{"formula": "Au4SnP10", "sg": "R3m", "case": "holes", "xc": "HSE06+SOC", "600 K Seebeck coefficient when doped to 1e+18 carriers per cubic centimeter [uV/K]": -3, "600 K Seebeck coefficient when doped to 1e+19 carriers per cubic centimeter [uV/K]": 2, "600 K Seebeck coefficient when doped to 1e+20 carriers per cubic centimeter [uV/K]": 39, "600 K Seebeck coefficient when doped to 1e+21 carriers per cubic centimeter [uV/K]": 45}
{"formula": "orthorhombic Bi2MoO6", "sg": "Cmce", "case": "n-type carriers", "xc": "HSE06+SOC", "600 K Seebeck coefficient when doped to 1e+18 carriers per cubic centimeter [uV/K]": -523, "600 K Seebeck coefficient when doped to 1e+19 carriers per cubic centimeter [uV/K]": -324, "600 K Seebeck coefficient when doped to 1e+20 carriers per cubic centimeter [uV/K]": -130}